amorphous SiO₂ surface with an OH density of 4.1 nm⁻², reaction [C4H9O3P]H* + RuCp2 → [C4H9O3P]Ru(C5H5)* + CpH (RuCp2 = bis(cyclopentadienyl)ruthenium) at a full inhibitor layer of butylphosphonic acid (bound by BuPO3H2 + OH* → PC4H10O3* + H2O; 3.4 per nm²), 1.45 nm² cell, gas at 10 Pa
functional: transition-state theory on r2SCAN+rVV10
remark: not checked against measurements; one patch of a glass that a learned potential made; the slab has a lower form; with estimated vibrations
log10 of the site-normalized net reaction rate in s⁻¹ at 150 °C, with competing channels neglected: -22.8
log10 of the site-normalized net reaction rate in s⁻¹ at 250 °C, with competing channels neglected: -18.6
log10 of the site-normalized net reaction rate in s⁻¹ at 350 °C, with competing channels neglected: -15.7